Compound & Symmetry & Case & Functional & Mean atomic volume [Å^3/atom] \\
\hline
ordered Cs$_{0.5}$Li$_{0.5}$AuF$_{4}$ & #44 & - & HSE06 & 19.1 \\
BaLaCuO4 & I4mm & +2% biaxial strain in the (001) plane & PBEsol & 13.9 \\